When cyclo[CH(SiI2)CHCHCHCH] adsorbed on Si/Ti-terminated C54-TiSi2(131) (axes a < b < c) is calculated with rev-vdW-DF2 (remark: this method missed its lab check; some starts fell apart, so it may be short-lived), the formation energy (against HI(g), SiH4(g), CH4(g) and H2(g)) is 1.34 eV.
When a Ga atom (bonded to 5 O; to 4 O without the defect; 2.49 Å from the defect) at interstitial H (charge +1; as a hydroxyl; nearest metals Ga at 2.5 Å, In at 2.6 Å, Ga at 2.6 Å, Ga at 2.7 Å and In at 2.8 Å) in non-crystalline In-Ga oxide of metal composition In:Ga = 1:1 is calculated with LAK on r²SCAN geometries (remark: such values missed their lab check; a learned potential made the glass; includes a lasting rearrangement of the glass), the quadrupole coupling C_Q of ⁷¹Ga is 17.0 MHz.